- Sr3Al2As4 (space group C2/c), Ti substituting for Al, 1 in 8: DD-r2SCANH theoretical largest eigenvalue gap in the neighborhood of the Fermi level 1.535 eV, theoretical ε(lowest unoccupied) − ε(highest occupied) 1.535 eV, cell spin magnetic moment 1 μB, largest local spin magnetic moment μ$_{spin}$ 0.827 μB
- monoclinic ordered Sn$_{0.5}$Ge$_{0.5}$SSe (space group P2$_1$/m), two-dimensional crystal, 4 layers: r2SCAN+rVV10 ionization energy 6.13 eV
- α-CuInSe$_2$, As$_{In}$, 10% As: PBEsol+U theoretical largest eigenvalue gap in the neighborhood of the Fermi level 0.450 eV, theoretical ε(lowest unoccupied) − ε(highest occupied) 0.450 eV [observed: undoped CuInSe2 (chalcopyrite, I-42d): band gap 1.02 eV (approximate)]
- orthorhombic SrPtSn$_3$ (space group Fmm2): PBEsol density of states N(E) averaged over approximately E$_F$ ± 0.4 eV 0.350 states/eV per atom, isotropic shear modulus μ (Hill approximation) 18.24 GPa, Young's modulus E in the Hill approximation 50.39 GPa, ν (Hill average) 0.381, polycrystalline longitudinal sound velocity 3.400 km/s, v$_t$ (polycrystal) 1.489 km/s
- monoclinic AuAsTe (space group C2/m), (100) surface, 11.5 Å film: HSE06 density of states N(E) averaged over approximately E$_F$ ± 0.2 eV 0.100 states/eV per atom
- monoclinic In$_6$AlP$_3$As$_4$ (space group Cm), Si$_{As}$ (site 4 of 4), 1 in 12: HSE06 density of states N(E) averaged over approximately E$_F$ ± 0.4 eV 0.352 states/eV per atom
- orthorhombic Hg$_2$ZnO$_3$ (space group Cmc2$_1$), neutral V$_{O}$ (2-fold site), 36-atom cell, from the pure elements: MACE-MPA-0 (machine-learned potential) ΔE$_f$ 1.71 eV
- 1T-PtS$_2$, Bi$_{Pt}$, 1 in 9: HSE06 (remark: doubtful) theoretical largest eigenvalue gap in the neighborhood of the Fermi level 0.590 eV [observed: undoped PtS2 (P-3m1): band gap 0.95 eV (layer-type structure)]
- monoclinic Sc$_8$Au$_6$InSn (space group C2/m): r2SCAN mass per unit volume 9.097 g/cm³, ⟨d$_{NN}$⟩ 2.862 Å, cell parameter a 16.07 Å, lattice constant b 4.832 Å, unit cell dimension c 8.493 Å, β (conventional cell) 100.8 deg
- In2Ga8P5Sb5 (space group Cm), neutral Ga vacancy (site 8 of 8), 40-atom cell: r2SCAN mean radial shift ⟨Δr⟩ of the defect's first neighbours (negative if inward) -0.476 Å, maximum host-atom displacement 1.903 Å
- MgV2Cl6 (space group C2/m), neutral Cl vacancy (next to 2 Mg and 1 V), 27-atom cell: r2SCAN+D3(BJ) (remark: not the ground state) theoretical largest eigenvalue gap in the neighborhood of the Fermi level 1.499 eV, theoretical ε(lowest unoccupied) − ε(highest occupied) 1.499 eV
- WMo5Ir4Pt2 (space group Pmm2), neutral W-on-Pt antisite (site 1 of 2), 48-atom cell: r2SCAN density of states N(E) averaged over approximately E$_F$ ± 0.4 eV 0.646 states/eV per atom
- monoclinic LaYS$_3$ (space group P2$_1$/m), (001) surface, 15.6 Å film: HSE06 theoretical VBM–CBM gap 2.06 eV
- gamma-H$_4$NBr, two-dimensional crystal, 1 layer: r2SCAN+D3(BJ) orientationally averaged effective hole mass (harmonic average) 6.274 m₀
- monoclinic ordered In$_{0.5}$Ga$_{0.5}$P$_{0.875}$As$_{0.125}$ (space group Cm): HSE06 theoretical largest eigenvalue gap in the neighborhood of the Fermi level 1.429 eV, theoretical ε(lowest unoccupied) − ε(highest occupied) 1.429 eV
- orthorhombic Ag$_3$AsS$_4$ (space group Pmn2$_1$), W$_{Ag}$ (site 2 of 2), 1 in 12: r2SCAN-L theoretical largest eigenvalue gap in the neighborhood of the Fermi level 0.816 eV, theoretical ε(lowest unoccupied) − ε(highest occupied) 0.000 eV
- TaNb7N5 (space group Amm2), neutral Nb vacancy (site 3 of 4), 26-atom cell, from the pure elements: PET-OMat-S (machine-learned potential) ΔE$_f$ 1.52 eV
- HfSnPtSe$_6$, two-dimensional crystal: mTASK electron affinity (EA) 4.29 eV
- trigonal ThNiAl (space group P31m): PBEsol density of states N(E) averaged over approximately E$_F$ ± 0.4 eV 0.618 states/eV per atom
- Ti3MoC3 (space group Cmcm), (001) surface, 10.7 Å film: r2SCAN ⟨d$_{NN}$⟩ 2.088 Å, slab thickness between the outermost nuclei 8.868 Å, smallest interatomic separation 2.049 Å
- RbCuO (space group I4/mmm), Rb-site K, 1 out of 12: DD-PBE0 theoretical largest eigenvalue gap in the neighborhood of the Fermi level 3.765 eV, theoretical ε(lowest unoccupied) − ε(highest occupied) 3.765 eV
- Mn2Fe3Pt2Ni3 (space group P4mm), (110) surface, 5.5 Å film: PBEsol (remark: not the ground state) net magnetic moment μ 1.93 Bohr magnetons per atom
- tetragonal Hf$_4$Mn (space group I4/m), (110) surface, 10.9 Å film: MS-B86bl E$_{surf}$ 1.66 J/m^2
- monoclinic Zr$_4$TaS$_{10}$ (space group C2/m), two-dimensional crystal, 2 layers: rVV10 cleaving energy 0.42 J/m^2
- cubic MgScRhPt (space group F$\bar{4}$3m), (110) surface, 8.9 Å film: LDA (remark: doubtful: it includes the strain energy of another functional's geometry) E$_{surf}$ 1.72 J/m^2
- Sr4SSe3 (space group P2/c), neutral Sr vacancy (next to 2 S and 4 Se), 32-atom cell: DD-PBE0 theoretical ε(lowest unoccupied) − ε(highest occupied) 0.000 eV
- hexagonal LaCo$_2$ (space group P6/mmm): PBEsol cell parameter a 3.879 Å, unit cell dimension c 4.181 Å
- monoclinic ZrNbTe$_4$ (space group C2/m): LDA density of states N(E) averaged over approximately E$_F$ ± 0.2 eV 0.594 states/eV per atom
- tetragonal ordered HgS$_{0.4}$Te$_{0.6}$ (space group I$\bar{4}$m2): LDA bulk modulus K 53 GPa
- hexagonal In$_2$AlAs$_3$ (space group P6$_3$mc), (10$\bar{1}$0) surface, 7.3 Å film: PBEsol theoretical direct gap E$_g$,dir 0.958 eV
- CoPd2Ni5 (space group Immm), (001) surface, 15.0 Å film: r2SCAN+rVV10 (remark: doubtful: it includes the strain energy of another functional's geometry) E$_{surf}$ 2.51 J/m^2
- trigonal YScPt (space group P31m): optB88-vdW density of states N(E) averaged over approximately E$_F$ ± 0.4 eV 1.008 states/eV per atom